Calculated properties

A film with its surfaces parallel to the (010) planes of Ta<sub>2</sub>NbP (film thickness ~14 Å, plane indexed on the ordered lattice, Zr replacing the outermost Nb atoms) was studied in HSE03, where its electronic density of states near the Fermi level (within about 0.2 eV) equals 0.562 states/eV per atom.

Within r2SCAN meta-GGA, V<sub>3</sub>SnGe<sub>5</sub> (space group C2, no. 5) is found to have an electronic density of states near the Fermi level (within about 0.4 eV) of 0.518 states/eV per atom, a Hill shear modulus of 95.35 GPa, a Young's modulus E in the Hill approximation of 232.2 GPa, an E<sub>mix</sub> (ref. VGe<sub>2</sub> and VSn<sub>2</sub>, both P6222) of 44.58 meV/atom, a ν<sub>VRH</sub> of 0.218 and a longitudinal acoustic velocity (polycrystalline average) of 5.874 km s⁻¹.

Within r2SCAN meta-GGA, a (110)-oriented surface of ScRuNiZn (space group F-43m, no. 216) (6.4 Å slab) is found to have an electron work function of 4.21 eV.

Ca2Zn2SiGe (space group P-6m2) was studied in DFT-LDA (remark: doubtful: the average over energy may be far from the value at the Fermi level itself, and can even change the other way), where its electronic density of states near the Fermi level (within about 0.4 eV) equals 0.284 states/eV per atom.

Within r²SCAN+D3(BJ)-ATM, a 2D sheet of In<sub>2</sub>Ga<sub>4</sub>Te<sub>3</sub>S<sub>3</sub> (space group Cm, no. 8) (thickness 1 layer) is found to have a calculated lowest direct band-gap energy E<sub>dir</sub> of 1.833 eV.

Within HSE06 hybrid DFT, a (11-20)-oriented surface of SrPd<sub>2</sub>In (space group P6<sub>3</sub>/mmc, no. 194) (9.2 Å slab) (remark: doubtful: it includes the strain energy of another functional's geometry) is found to have an E<sub>surf</sub> of 0.86 J m⁻².

Pt substituting for Ir in BaIr2RhGa4 (space group R-3m) (1 in 8) was studied in DFT (PBEsol), where its electronic density of states near the Fermi level (within about 0.4 eV) equals 0.417 states/eV per atom.

Within PET-OMAD-S (machine-learned potential), a neutral S vacancy (next to 1 Cd and 3 Zn) in Cd2Zn3S2Te3 (space group R3m) (30-atom cell, from the pure elements) is found to have an energy of formation of 2.50 eV.

Within OFR2, Cr substituting for Ge in A15 V3Ge (space group Pm-3n) (25% Cr) is found to have an electronic density of states near the Fermi level (within about 0.4 eV) of 1.062 states/eV per atom.

Within HSE06 hybrid DFT, Ag<sub>4</sub>CoIr<sub>3</sub>Te<sub>8</sub> (space group R-3m, no. 166) (remark: doubtful: it includes the strain energy of another functional's geometry) is found to have an E<sub>mix</sub> (ref. AgIrTe<sub>2</sub> and AgCoTe<sub>2</sub>, both R-3m) of 5.099 meV/atom.

Aluminum incorporated on the lead sublattice (next to 2 S and 4 Te) in Pb6SSeTe4 (space group P1) (substitution level 1/18) was studied in BLYP (remark: doubtful: it includes the strain energy of another functional's geometry), where its energy of substitution equals -0.13 eV.

Within WC, a (10-10)-oriented surface of LiSnS<sub>2</sub> (space group R-3m, no. 166) (4.3 Å slab) (remark: doubtful: a label or description may not fit the structure that was computed) is found to have an electron affinity of 4.58 eV.